PbSbSe2I in No. 12 (under an applied pressure of 1.5 GPa) was studied in HSE06, where its volume equals 31.5 Å³/atom.
Within r2SCAN, Pt3GeS4 in No. 25 is found to have a volume of 19.1 Å³/atom.